DFT results

hexagonal Ba2F6Mg in P63mc was studied in r2SCAN, where its magnetic moment per atom equals 0.00 μB/atom.

triclinic Al2Fe3Ge3 in P-1 was studied in LDA, where its V/N equals 12.6 Å3/atom.

BaSr2Ti2N5 in I4/mmm was studied in r2SCAN, where its E_form equals -1.31 eV atom⁻¹.

Within r2SCAN, monoclinic H12Li5Pt2 in C2 is found to have a D_calc of 4.08 g cm⁻³, an energy above the convex hull of competing phases of 81 meV/atom, an E_coh of 2.85 eV atom⁻¹ and a total DOS at the Fermi energy of 0.14 per eV per atom.

Within PBEsol, tetragonal CeGe2Ni2 in I4/mmm is found to have a log₁₀(T_K/K) of 2.9, a Ce 4f⁰ weight in the Kondo model of 21 % and a mean 4f hybridization function Δ(E) between E_F − 3 eV and E_F of 123 meV.

triclinic S3Tm2 in P-1 was studied in r2SCAN (remark: 4f levels left out), where its calculated band gap E_g equals 2.56 eV. As measured, S3Tm2 (cubic) has a band gap of 2.43 eV.

orthorhombic UO2(OH)2·H2O in Pnc2 was studied in r2SCAN+D4, where its calculated band gap E_g equals 2.94 eV.

monoclinic AuBr4Cs in C2/c was studied in r2SCAN+rVV10, where its D_calc equals 5.12 g cm⁻³, its energy above the convex hull of competing phases equals -10 meV/atom and its E_coh equals 2.63 eV atom⁻¹.